BEEF-vdW on rev-vdW-DF2 geometries run on bare Cu(111), ordered monolayer of the thiol C11H22S (R-SH → RS* + ½ H2, R = undec-10-enyl), 5.21 molecules per nm², 2 per cell (remark: not checked against measurements; without the metal adatoms that real thiolates bind) finished: reaction energy per molecule relative to the uncoated surface and gas-phase molecules (negative = favorable) = -1.21 eV
r2SCAN ΔSCF on r2SCAN+rVV10 geometries run on hydroxylated α-Al2O3(0001), with 15.3 bridging OH per nm², Cl atom (in Cl3Hf; bonded to Hf; accepting an H bond from O; Cl-Hf 2.40 Å; one of 2 alike) of the adsorbed product of the step O-H* + HfCl4 → O-HfCl3* + HCl, coverage 0.73 per nm² (remark: not checked against measurements; the product may have lower forms) finished: Cl 2p3/2 binding energy minus that of Cl bonded to Hf in gaseous HfCl4 = -3.26 eV, ΔBE_initial(Cl 2p3/2) vs. Cl bonded to Hf in HfCl4(g) = -2.42 eV, screening contribution to the Cl 2p3/2 binding energy shift with respect to Cl bound to Hf in gaseous HfCl4 = -0.84 eV
scalar-relativistic Hartree-Fock run on Zn + W system (two neutral atoms in free space), b = 0 trajectory on the lowest electronic state found, as a function of relative translational energy (remark: not checked against measurements; lacks spin-orbit coupling, which matters here) finished: classical turning point at 1 eV = 2.293 Å, classical turning point at 3 eV = 2.030 Å, classical turning point at 10 eV = 1.709 Å, classical turning point at 30 eV = 1.413 Å, classical turning point at 100 eV = 1.112 Å
optB88-vdW//rev-vdW-DF2 run on reaction Rh(Me-amd)* → Rh(CH3NC(CH3)NCH2)* + H* on Rh(111), Me-amd: N,N'-dimethylacetamidinate (remark: this method puts whole depositions too far uphill) finished: reaction energy with each species adsorbed separately = -0.20 eV
rev-vdW-DF2 run on reaction WHCp2* → WH(Cp)* + (Cp)* on W(110) (remark: this method puts whole depositions too far uphill) finished: reaction energy with each species adsorbed separately = -0.29 eV
r2SCAN+rVV10 run on H-covered 4H-SiC(000-1) with bilayer steps, apart from the reacting sites, reaction SiH3* + H* → SiH2* + H2(g) (elimination from an adsorbed fragment; the group's H leaves with the other site's H) at an atom of a step's edge and the lower terrace's nearest (Si-SiH3 and C-H), lateral cell area of 2.62 nm² finished: transition-state Bader charge of the reacting C atom = -2.56 e, transition-state Bader charge of the reacting Si atom = 1.94 e
ωB97M-V//ωB97X-D3(BJ) run on the gas-phase dissociative ionization e⁻ + Cu(C2H4) → Cu⁺ + C2H4 + 2 e⁻ (remark: not checked against measurements) finished: thermochemical threshold at 0 K = 7.92 eV
PBEsol on HSE06 geometries run on SiO2-covered Si(001) (model #2), regular Si-Si bond with added H (charge 0; spin moment 1 μB; 1.8 Å into the Si from the interface; nearest its centre are Si at 0.9 Å, Si at 2.3 Å and H at 2.6 Å) in a stack (remark: atoms' shifts narrowly missed their lab check; one small model of the interface; atoms move off their sites; the passivant doesn't stay bonded at the defect; the named bond stays whole, and another breaks) finished: initial-state contribution to the defect-induced Si 2p binding-energy shift of an atom 0.9 Å from the defect's center = -0.91 eV, initial-state contribution to the defect-induced Si 2p binding-energy shift of an atom 2.3 Å from the defect's center = -0.17 eV, initial-state contribution to the defect-induced Si 2p binding-energy shift of an atom 2.8 Å from the defect's center = 0.05 eV, defect-induced initial-state O 1s binding-energy shift averaged over 2 atoms 2.8 Å from the defect center = -0.03 eV, initial-state contribution to the defect-induced Si 2p binding-energy shift of an atom 3.0 Å from the defect's center = 0.02 eV, initial-state contribution to the defect-induced O 1s binding-energy shift of an atom 3.3 Å from the defect's center = -0.01 eV
r2SCAN+rVV10 run on α-cristobalite SiO2(101) with 4.9 single Si-OH groups per nm², reaction O-Mo(NtBu)2(NMe2)* → O-Mo(NtBu)(NMe2)(NH)* + Me2C=CH2 (alkene elimination; following O-H* + Mo(NtBu)2(NMe2)2 → O-Mo(NtBu)2(NMe2)* + HNMe2; the grafted Mo is bonded to one O of the surface), lateral cell area of 1.63 nm² finished: O-H bond length of the newly formed bond in the product = 0.96 Å, N-H bond length of the newly formed bond in the product = 1.03 Å
HSE06 on r2SCAN+rVV10 geometries run on freestanding (011)-oriented ZrO2 thin film 8 cation layers thick, cut from the ferroelectric orthorhombic Pca2_1 phase, polar c axis, +1.5% in-plane biaxial strain, 1 OH⁻ on the P+ face and 1 H⁺ on the P− face per 39 Å² (remark: not checked against measurements; sensitive to the arrangement of H) finished: ΔE_vac (P+ surface minus P− surface) = 1.58 eV
scalar-relativistic LDA run on As + Rb system (two neutral atoms in free space), lowest electronic state found, relative to the separated-atom limit (remark: not checked against measurements) finished: interaction energy ΔE_int at 0.3 Å = 7859.6 eV, interaction energy ΔE_int at 0.35 Å = 5289.8 eV, interaction energy ΔE_int at 0.4 Å = 3688.2 eV, interaction energy ΔE_int at 0.45 Å = 2626.9 eV, interaction energy ΔE_int at 0.5 Å = 1933.2 eV, interaction energy ΔE_int at 0.6 Å = 1086.3 eV
DFT-r2SCAN run on amorphous In-Zn oxide (In:Zn = 1:1), In atom (bonded to 6 O; 2.34 Å from the defect) at interstitial H (charge +1; as a hydroxyl; nearest metals In at 2.3 Å, Zn at 2.5 Å, In at 2.6 Å, In at 2.6 Å and In at 2.9 Å) (remark: not checked against measurements; a learned potential made the glass; without the cell's charged background, about 0.2 eV higher per unit of positive charge; with the core hole its sign may differ) finished: initial-state ΔBE(In 1s) vs. the In mean in the defect-free film = 0.16 eV, In 1s binding energy shift without final-state effects, relative to the same atom in the absence of the defect = 0.04 eV
rev-vdW-DF2 run on I_Si defect in the first atomic layer of Si-terminated t-MoSi2(112), I moves off-site on relaxation (remark: this method missed its lab check on pure metals) finished: substitutional formation energy E_f (μ_I from gaseous HI minus 1/2 H2, μ_Si from bulk solid Si) = -0.72 eV, seg. energy (ref. like site at depth 4.4 Å, negative favors this site) = -4.30 eV
harmonic transition-state theory on rev-vdW-DF2 run on reaction Mo(CH2CHCH2)Cp(CO)2* → Mo(CH2CHCH2)(CO)2* + (Cp)* on Mo(110) precovered with 1.7 CH2CHCH2 per nm², lateral cell area: 1.75 nm² (remark: this method missed its lab check on clean surfaces' barriers; a lower path may have been missed; only an estimate, as no saddle converged; may be too fast, as any rise to the separated fragments isn't counted; DFT didn't follow the whole path) finished: base-10 logarithm of the reaction probability per incident gas molecule at 300 °C, if not blocked by the layer = 0.0
r2SCAN+rVV10 run on Ru(0001) + adatom, reaction Ru* + 5 CO(g) → Ru(CO)5(g) at the added Ru atom (originally bonded to 3 Ru), A = 1.57 nm² per surface cell (remark: not checked against measurements) finished: overall reaction energy per removed atom = -5.36 eV
DFT-HSE06 run on wurtzite GaN alloyed with B at 25% of the cation sites, single-domain, fully relaxed Ga36B12N48 supercell, one special quasi-random structure (remark: the same calculation in r2SCAN+rVV10 missed its lab check) finished: d33 = 0.8 pm/V, d31 = -0.8 pm/V, d15 = -1.5 pm/V, d33,f (clamped film, along c) = 0.34 pm/V
ωB97M-V//ωB97X-D3(BJ) run on O atom elimination from HSO2 upon gas-phase electron capture to leave the S(O)H⁻ anion (remark: not checked against measurements) finished: thermochemical threshold at 0 K = 2.51 eV
transition-state theory on ωB97M-V//PBE0-D3(BJ) with Lindemann falloff run on gas-phase reaction CH2CHCHCCH2 → CH2CCHCCH + H2 (remark: this method missed its lab check on main-group rates) finished: log10 of the rate constant in s⁻¹ at 300 °C in 100 Pa of N2 = -19.6
r2SCAN+rVV10 run on MeSH adsorbed on bare Ge(100), with buckled dimers (p(2×2)), 0.78 intact molecules per nm² (remark: this method missed its lab check) finished: ΔE_ads (negative means binding) = -1.11 eV
DFT-r2SCAN run on scandium trialuminide in Pm-3m, F_i center, HF and H2 partial pressures of 1 bar each, compound formation neglected (remark: not checked against measurements) finished: base-10 logarithm of the solid solubility of fluorine at 100 °C in atoms per matrix atom = -13.1, base-10 logarithm of the solid solubility of fluorine at 400 °C in atoms per matrix atom = -9.0, base-10 logarithm of the solid solubility of fluorine at 800 °C in atoms per matrix atom = -6.9
binary-encounter-Bethe (BEB) theory on Hartree-Fock orbitals with an ωB97M-V threshold run on gaseous PdCp(allyl), name: (allyl)(cyclopentadienyl)palladium (remark: not checked against measurements; Hartree-Fock's electronic state may differ from DFT's) finished: electron-impact total ionization cross section (TICS) at 8 eV = 0.211 Å², electron-impact total ionization cross section (TICS) at 10 eV = 1.22 Å², electron-impact total ionization cross section (TICS) at 12 eV = 2.26 Å², electron-impact total ionization cross section (TICS) at 15 eV = 4.50 Å², electron-impact total ionization cross section (TICS) at 20 eV = 9.17 Å², electron-impact total ionization cross section (TICS) at 30 eV = 16.3 Å²
r2SCAN-D4//ωB97X-D3(BJ) run on the gas-phase dissociative ionization e⁻ + GeMeF2 → GeF2⁺ + CH3 + 2 e⁻ (remark: not checked against measurements) finished: thermochemical threshold at 0 K = 12.39 eV
ωB97M-V//ωB97X-D3(BJ) run on gaseous CH2FBr, name: bromofluoromethane finished: vertical IE = 10.84 eV, IE_ad = 10.69 eV
PBEsol on r2SCAN+rVV10 geometries run on a shorted capacitor of polar (Pca21) Hf0.5Zr0.5O2 (001) between Mo(110) electrodes, 8 cation planes thick, ordered alloy, bcc Mo strained to fit the film, abrupt single-domain model, polarization counted from cubic fluorite, with Ti in place of all the outermost cations at its top interface, polarized toward the top interface (remark: not checked against measurements) finished: out-of-plane electric field in the film (negative when opposite to the polarization) = 1.1 MV/cm